Simulation summary

Task: estimate the HSE06 result for ordered Ga0.125Al0.875N [Amm2].
Answer: theoretical widest band gap in the vicinity of the Fermi level 4.336 eV and theoretical highest occupied to lowest unoccupied eigenvalue gap 4.336 eV

Q: What does PBEsol+D3(BJ) give for a neutral F interstitial in CdGa2Se2Te2 [P1] (35-atom cell, from the pure elements) (remark: doubtful: it includes the strain energy of another functional's geometry)?
A: The formation energy E_f is -1.71 eV.

Q: What does HSE06 give for Ga_Sn (site 1 of 2) in Sn2GeSi11 [Cm] (1/6 substitution)?
A: The theoretical widest band gap in the vicinity of the Fermi level is 0.399 eV and the theoretical highest occupied to lowest unoccupied eigenvalue gap is 0.000 eV.

Task: estimate the r²SCAN+rVV10 result for Bi_Te (site 2 of 7) in Mo2Ti2SeTe7 [P3m1] (1/21 substitution).
Answer: density of states within about 0.4 eV of the Fermi energy 0.374 states/eV per atom

Task: estimate the r²SCAN+D3(BJ) result for a neutral Hf vacancy in HfSnS4 [C2/m] (36-atom cell).
Answer: theoretical widest band gap in the vicinity of the Fermi level 0.595 eV and theoretical highest occupied to lowest unoccupied eigenvalue gap 0.595 eV

Task: estimate the HSE06 result for the (10-10) surface of Ta3V3Rh2 [R32] (6.0 Å film).
Answer: theoretical band gap 0.00 eV

Task: estimate the HSE06+D3(BJ) result for V_As^{0} (site 1 of 3) in TeAs2 [P-3m1] (Te-rich environment, 63 atoms per supercell) (remark: doubtful: it includes the strain energy of another functional's geometry).
Answer: formation energy E_f 1.30 eV

Task: estimate the OFR2 result for Cd substituting for Au (next to 5 Au and 6 Cu) in Au6Cu5 [Immm] (1 in 18) (remark: doubtful: it includes the strain energy of another functional's geometry).
Answer: ΔE_sub -0.14 eV

Task: estimate the LDA result for V_Ir^{0} in CuIrBa2 [R3m] (28-atom simulation cell, with respect to the elemental phases) (remark: doubtful: it includes the strain energy of another functional's geometry).
Answer: formation energy E_f 0.74 eV

Task: estimate the SG4 result for Cd_Ca in Y2MgCa [P4mm] (1/8 substitution).
Answer: density of states within about 0.4 eV of the Fermi energy 1.231 states/eV per atom

Task: estimate the RPA@r²SCAN result for Li2H6SO3 [Amm2].
Answer: formation energy -1.12 eV/atom

Task: estimate the HSEsol result for B_O in La5Si3O [P63/mcm] (1/4 substitution).
Answer: density of states within about 0.4 eV of the Fermi energy 0.431 states/eV per atom

Task: estimate the PBEsol result for the (11-20) surface plane of Ti2NAs [R3m] (thickness t = 7.8 Å).
Answer: electron work function 4.07 eV

Q: What does HSE06 give for the (100) surface plane of GaAg2BS4 [I-4] (thickness t = 13.7 Å)?
A: The ionization potential is 6.32 eV.

Q: What does PBEsol give for V_Ru^{0} in IrRu2Sc3 [P4/mmm] (24-site supercell)?
A: The density of states within about 0.4 eV of the Fermi energy is 0.581 states/eV per atom.

Task: estimate the optB88-vdW result for CuNb2Se6 [C2/m] (remark: doubtful: it includes the strain energy of another functional's geometry).
Answer: formation energy -0.59 eV/atom